With vdW-DF-C09, we obtain for Sr4MgIn3 [R-3m] (remark: doubtful: it includes the strain energy of another functional's geometry) a formation energy of -0.47 eV atom⁻¹. With r²SCAN, we obtain for La2CuNiRu2Ge4 [C222] a formation energy of -0.61 eV atom⁻¹. Calculations on Sc2Ti2Ge2N [I4/mmm] with GGA-PBEsol yield a formation energy of -1.18 eV atom⁻¹. With r2SCAN+SOC, we obtain for Cd3ZnS3Te [P3m1] (remark: doubtful: it includes the strain energy of another functional's geometry) a formation energy of -0.72 eV atom⁻¹.